MnN₂Na₂ (space group #72) was studied in r2SCAN shifted to the HSE06 gap, where its refractive index along the a axis at 589 nm equals 2.25, its refractive index n along [010] at λ = 589 nm equals 2.14 and its nc(589 nm) equals 3.07.
Within r2SCAN meta-GGA, Al₄CuMg (space group #63) (remark: metallic, and in good metals electrons carry most of the heat) is found to have a ratio of bulk to shear moduli (K/G) of 2.04, a speed of longitudinal sound waves of 6.58 km s⁻¹, a transverse sound velocity of 3.59 km s⁻¹, a mean sound velocity vm of 4.00 km s⁻¹, a T_Debye of 466 K and a minimum lattice thermal conductivity κ_min of 1.2 W/m·K.
HfPd₉V₂ (space group #139) was studied in r2SCAN meta-GGA, where its largest on-site spin moment (sphere-integrated) equals 1.63 μ_B.
Within r2SCAN+rVV10 shifted to the HSE06 gap, K₂Se₄UY (space group #10) is found to have a 589 nm absorption coefficient due to k-conserving transitions of 4.3 per μm and an ideal solar conversion efficiency of a 0.5 micron thick PV cell without phonon-assisted absorption of 25.7 %.
B₂Ga₂Mn₅ (space group #64) was studied in r2SCAN meta-GGA, where its gallium electric field gradient (Vzz) equals -7.10 ×10²¹ V/m², its asymmetry parameter η of the Ga EFG tensor equals 1, its Ga NQCC (absolute value) equals 29.4 MHz, its highest ν_NQR(Ga) equals 16.9 MHz, its boron electric field gradient (Vzz) equals 0.12 ×10²¹ V/m² and its asymmetry parameter η of the B EFG tensor equals 0.53.
O₄RuSr (space group #141) was studied in r2SCAN meta-GGA, where its largest on-site spin moment (sphere-integrated) equals 0.78 μ_B.
Within r2SCAN meta-GGA, AuNb₁₄W (space group #65) is found to have a formation energy per atom of -0.03 eV/atom.
EuPb₄Pd₂Yb (space group #38) was studied in r2SCAN meta-GGA, where its Pd–Pb nearest-neighbor distance equals 2.85 angstrom, its Yb–Pd nearest-neighbor distance equals 3.09 angstrom and its Eu–Pd nearest-neighbor distance equals 3.12 angstrom.
Cs2Rb2RuO4 (space group C2/m) was studied in r2SCAN meta-GGA, where its n(O 2p) per atom summed over filled states equals 5.1 and its centroid of the occupied O 2p PDOS (E_VBM = 0) equals -2.57 eV.
Within r2SCAN meta-GGA, AgGa₂RhSc₄ (space group #166) is found to have a volume per atom of 18.5 Å³/atom.
K₂O₇Pu₂ (space group #11) was studied in r2SCAN+U, where its magnitude of the Pu spin magnetic moment with spin-orbit coupling equals 1.60 μ_B and its total spin magnetic moment with spin-orbit coupling equals 3.70 μB per formula unit.
Within r2SCAN+U, ScCr3O9 (space group Cc) is found to have a scandium electric field gradient (Vzz) of -1.04 ×10²¹ V/m², an asymmetry parameter η of the Sc EFG tensor of 0.96, a Sc NQCC (absolute value) of 5.53 MHz and a highest ν_NQR(Sc) of 1.07 MHz.